Compound & Space group & System & Functional & Remark & Result \\
\hline
CuZn$_4$ & C2/m & [100] axis strained uniaxially by +1% & AM05 & - & density of states within about 0.2 eV of the Fermi level 0.175 states/eV per atom \\
YSc3GaN5 & R3m & - & DFT-PBEsol & doubtful: the gap is so narrow that the bands may be inverted & electron effective mass 0.27 electron masses \\